AgAl in #11, (001) facet, 19.9 Å film
functional: r²SCAN
surface energy per unit area: 1.0 J/m2

Ti2Co3Ir2Pt in #12
functional: SOGGA
theoretical band gap: 0.0 eV

ZrTa7C4 in P3m1
functional: r²SCAN
calculated density: 13.74 g/cm^3
mean nearest-neighbour (NN) spacing: 2.201 Å
lattice parameter a: 6.265 Å
lattice constant c: 4.997 Å
Zr–neighbour distance averaged over the 3 closest atoms: 2.281 Å
Ta–neighbour distance averaged over the 3 closest atoms: 2.196 Å

VPd2Zn in #123
functional: SevenNet-l3i5 (machine-learned potential)
remark: without LO-TO splitting
highest phonon wavenumber at q = 0 (without LO–TO splitting): 259 1/cm